Calculated properties

formula  symmetry  case  theory  remark  result
CH3CHO* on Rh(111)  -  -  optB88-vdW//rev-vdW-DF2  the same calculation in rev-vdW-DF2 missed its lab check on binding energies; some starts fell apart, so it may be short-lived  adsorption free energy in the harmonic approximation at 200 °C and 10 Pa 0.35 eV; adsorption free energy in the harmonic approximation at 300 °C and 10 Pa 0.62 eV; adsorption free energy in the harmonic approximation at 400 °C and 10 Pa 0.90 eV
gas-phase addition reaction of WOF4 with HI giving W(OH)F4I  -  -  PW6B95-D3(BJ)//ωB97X-D3(BJ)  not checked against measurements  298 K reaction enthalpy 11.0 kJ mol⁻¹
clean CoSi2(111) with the surface stacking sequence Si/Co/Si  -  surface Co atom (bonded to 7 Si, and to Sn of the adsorbate; 0.3 Å below the adsorbate-free surface's top heavy atom) beside intact adsorbed Sn(NMe2)4, coverage 0.91 × 10¹⁴ cm⁻²  r2SCAN ΔSCF on r2SCAN+rVV10 geometries  its lab check passed, but had no case like this; partly dissociated, with a bond stretched by over 18%; at best metastable, as a reacted form is lower  Co 2p3/2 CLS relative to the substrate component -0.07 eV; initial-state component of the Co 2p3/2 binding energy shift with respect to the substrate line 0.09 eV; final-state (screening) contribution to the Co 2p3/2 binding energy shift from the substrate line -0.16 eV
gas-phase dissociative electron attachment e⁻ + GaMe(dmae) → GaMe + dmae⁻  -  dmae: 2-dimethylaminoethoxo  ωB97M-V//ωB97X-D3(BJ)  not checked against measurements  thermodynamic energy threshold E_thr at 0 K 1.02 eV
SiGe  F-43m  recoiling Ge atom, bonded to 4 Si, 144-atom cell at 0 K, kicked along [1 0.08 0.09], 55° from pointing at a bonded neighbour, on a line that passes 1.4 Å from the Si atom 4.4 Å ahead, one trajectory after a recoil of 20.6 eV  r2SCAN molecular dynamics  -  recoil atom kinetic energy after 667.76 fs 0.02 eV
non-crystalline Ga2O3  -  Ga atom (with a share of the trapped electrons; neighbours O at 1.88, 1.91 and 1.95 Å; nearest metal Ga at 2.51 Å; 3.58 Å from the defect) at interstitial H (charge -1; as a hydroxyl; nearest metals Ga at 2.4 Å, Ga at 2.6 Å, Ga at 2.7 Å, Ga at 2.8 Å and Ga at 2.9 Å)  LAK ΔSCF on r2SCAN geometries  not checked against measurements; a learned potential made the glass; metals trap two of the electrons, and in HSE06 such forms are almost never as stable as charge +1; includes a lasting rearrangement of the glass; without the cell's charged background, about 0.2 eV higher per unit of positive charge  Ga 2p core-level shift (CLS) from the mean Ga binding energy in the pristine film -0.24 eV
an O vacancy in amorphous In-Zn oxide (In:Zn = 1:3)  -  mean over sites  DFT-r2SCAN  a learned potential made the glass; probably too shallow; leaves out levels buried in the valence band, so may be too shallow; some of its traps are shallow in r2SCAN, and may ionise in a larger cell  occupied KS defect level relative to the CBM, charge state 0 -0.30 eV
amorphous Si-O-C network in which 9% of the atoms are C and none are H (model stoichiometry Si42C10O64)  -  reaction Si-O + HCl → Si-Cl + H-O of one molecule with one Si-O bond, representative scissile bond of 1.66 Å, attacked Si center bearing 3 O and 1 C, departing O 2-fold coordinated by Si with a bond angle of 129°  PBE0-D3(BJ) on r2SCAN+rVV10 geometries  not checked against measurements; the glass is a bond-switching model  energy of the unreacted molecule adjacent to the bond vs. the isolated molecule and guest-free glass -0.43 eV